First-principles data

- TiW(110) [Fd-3m] [bcc (110)] grown on ZnTe(110) [F-43m]: r2SCAN+rVV10 (remark: this method failed a lab check: work of separation) work of interfacial separation 2.18 J/m²
- Sb2S3(100) [Pnma]/BiOCl(001) [P4/nmm] junction: r2SCAN+rVV10 with HSE06 band edges valence band offset Ev(film) − Ev(substrate) 2.42 eV, conduction band offset Ec(film) − Ec(substrate) 0.844 eV
- MgIn2S4(100) [Fd-3m] grown on Cu2CdSnS4(001) [I-42m]: r2SCAN+rVV10 work of interfacial separation 0.418 J/m², minimum interfacial distance 2.20 Å, interface dipole -0.00545 eV
- MgAu(110) [Pm-3m] grown on Pt2Ge(10-11) [P-62m]: r2SCAN+rVV10 work of interfacial separation 2.46 J/m², minimum interfacial distance 2.57 Å, work function of the film minus that of the substrate -1.03 eV
- Im-3m Li(110) on I4/mcm Ta2Ni(110), fit 3: r2SCAN+rVV10 work of interfacial separation 2.30 J/m², minimum interfacial distance 2.69 Å, work function of the film minus that of the substrate -0.660 eV
- In0.3125Ga0.6875As/AlAs0.75Sb0.25 on GaAs(001): HSE06 + spin-orbit coupling conduction band offset Ec(second layer) − Ec(first layer) 0.337 eV, valence band offset Ev(first layer) − Ev(second layer) 0.191 eV, computed Eg(first layer) 0.878 eV, computed Eg(second layer) 1.41 eV
- Y2Zn2Te (space group R-3m): DFT-r2SCAN net spin moment 0.00 μB per atom
- InAs0.9375P0.0625/GaAs0.4375Sb0.5625 on InAs0.25P0.75(001): HSE06 + spin-orbit coupling conduction band offset Ec(second layer) − Ec(first layer) 0.583 eV, valence band offset Ev(first layer) − Ev(second layer) -0.341 eV, computed Eg(first layer) 0.381 eV, computed Eg(second layer) 0.623 eV
- ZnFe2O4(100) [Fd-3m]/Cu2CdSiTe4(001) [I-42m] junction: r2SCAN+rVV10 with HSE06 band edges valence band offset Ev(film) − Ev(substrate) -1.59 eV, conduction band offset Ec(film) − Ec(substrate) 0.154 eV
- Y-Ga compound YGa3 (space group Pm-3m, No. 221), partner: Mg(0001), face: (1 1 1): DFT-r2SCAN r2SCAN work of adhesion to Mg(0001) 1.43 J/m²
- Fm-3m MgS(100) on Pnma Sr2Si(001): r2SCAN+rVV10 with HSE06 band edges valence band offset Ev(film) − Ev(substrate) -2.35 eV, conduction band offset Ec(film) − Ec(substrate) 0.690 eV
- P21/c SrNb2O6(011) on P21/c Ba2Bi2O5(100): r2SCAN+rVV10 with HSE06 band edges valence band offset Ev(film) − Ev(substrate) -1.18 eV, conduction band offset Ec(film) − Ec(substrate) 0.603 eV
- CaMnO3(100) [Pnma] grown on ZrS3(001) [P21/m]: r2SCAN+rVV10 work of interfacial separation 0.413 J/m², minimum interfacial distance 3.11 Å, interface dipole 0.316 eV
- Ag(111)/KMgF3(110) (cubic perovskite structure) interface: r2SCAN+rVV10 (remark: this method failed a lab check: a work of adhesion's change between two substrates) work of separation (WoS) 0.440 J/m², metal–substrate work of adhesion Wa (not exceeding 2σ_metal) 0.443 J/m², Young contact angle θY 130 °
- Ag(100) [Fm-3m] grown on BaGeO3(001) [P212121]: r2SCAN+rVV10 (remark: this method failed a lab check: work of separation) work of interfacial separation 0.630 J/m²
- HfO2(100) [P42/nmc]/InP(110) [F-43m] junction: r2SCAN+rVV10 with HSE06 band edges valence band offset Ev(film) − Ev(substrate) -2.95 eV, conduction band offset Ec(film) − Ec(substrate) 1.97 eV
- Fm-3m HfC(100) on Fm-3m ErAs(100): r2SCAN+rVV10 work of interfacial separation 0.984 J/m², minimum interfacial distance 2.76 Å, work function of the film minus that of the substrate 0.0190 eV
- NbSe2(0001) [P63/mmc] grown on Sb2Te2Se(0001) [R-3m]: r2SCAN+rVV10 (remark: this method failed a lab check: work of separation) work of interfacial separation 0.323 J/m²
- CdSnAs2(110) [I-42d]/InGaAs2(100) [P-4m2] [zincblende (110)] junction: r2SCAN+rVV10 with HSE06 band edges valence band offset Ev(film) − Ev(substrate) -0.00281 eV, conduction band offset Ec(film) − Ec(substrate) -0.371 eV
- amorphous Al0.8P0.2O1.7 on GaN: r2SCAN with hybrid band edges (remark: a learned potential made the glass; this method failed a lab check: barrier for electrons) electron injection barrier 3.42 eV
- TiPtSn(110) [F-43m]/BP(110) [F-43m] junction: r2SCAN+rVV10 with HSE06 band edges valence band offset Ev(film) − Ev(substrate) 0.113 eV, conduction band offset Ec(film) − Ec(substrate) -0.631 eV
- ThP(100) [Fm-3m] grown on BN(100) [F-43m]: r2SCAN+rVV10 (remark: this method failed a lab check: work of separation) work of interfacial separation 2.63 J/m²
- BaO2H2(001) [P21/c]/Ge(111) [Fd-3m] junction: r2SCAN+rVV10 with HSE06 band edges valence band offset Ev(film) − Ev(substrate) -2.68 eV, conduction band offset Ec(film) − Ec(substrate) 3.12 eV
- F-43m GaAs(110) on R-3m CuGaO2(01-12): r2SCAN+rVV10 with HSE06 band edges valence band offset Ev(film) − Ev(substrate) 0.858 eV, conduction band offset Ec(film) − Ec(substrate) -0.277 eV
- F-43m AlP(110) on Pm-3m CsBr(110): r2SCAN+rVV10 with HSE06 band edges valence band offset Ev(film) − Ev(substrate) 1.77 eV, conduction band offset Ec(film) − Ec(substrate) -1.53 eV
- β-(In0.125Ga0.875)2O3–β-Al0.5In0.5GaO3 heterointerface on a (001) β-(In0.125Ga0.875)2O3 substrate: a dielectric-dependent hybrid + spin-orbit coupling (remark: this method failed a lab check: barrier for holes) valence band offset Ev(first layer) − Ev(second layer) -0.181 eV
- P-6m2 LiPd(0001) on P63/mmc K3Sb(0001): r2SCAN+rVV10 (remark: this method failed a lab check: work of separation) work of interfacial separation 0.828 J/m²
- InGaAs2(100) [P-4m2] [zincblende (110)]/LaOBr(001) [P4/nmm] junction, coincidence cell 2: r2SCAN+rVV10 with HSE06 band edges valence band offset Ev(film) − Ev(substrate) 2.92 eV, conduction band offset Ec(film) − Ec(substrate) -1.55 eV
- interface between V3Ti and HfO2: DFT-r2SCAN (remark: a learned potential made the glass) vacuum work function of the separated metal slab 3.69 eV, unrelaxed work of adhesion 3.88 J/m²
- Hf0.9Be0.1O1.9/4H-SiC insulator-semiconductor interface: r2SCAN with hybrid band edges (remark: a learned potential made the glass; this method failed a lab check: barrier for electrons) electron injection barrier 0.792 eV
- Ti2SrSb2O (space group P4/mmm, No. 123): DFT-r2SCAN net spin moment 0.00 μB per atom
- XeF4(10-2) [P21/c]/CuGaS2(101) [I-42d] junction: r2SCAN+rVV10 with HSE06 band edges valence band offset Ev(film) − Ev(substrate) -0.864 eV, conduction band offset Ec(film) − Ec(substrate) 1.60 eV